Computed values

Zr substituting for W in tungsten semicarbide (P-31m) (rich limits set by the pure elements or spontaneous vacancies, ignoring other compounds) was studied in PBEsol on r²SCAN geometries (remark: not checked against measurements), where its solution energy (W-rich, Zr from bulk Zr) equals -1.24 eV and its solution energy (C-rich, Zr from bulk Zr) equals -1.34 eV.
The Sc-vacancy pair (Sc_Mg–V_O) in B1 magnesia (in its lowest form at each charge) was studied in hybrid DFT (HSE06) (remark: the pair may not be bound; not checked against measurements), where its transition level above valence band (+2/+1) equals 3.17 eV, its pressure coefficient of the transition level's height above the valence band (+2/+1) equals -14 meV/GPa and its pressure coefficient of the transition level's depth below the conduction band (+2/+1) equals 78 meV/GPa.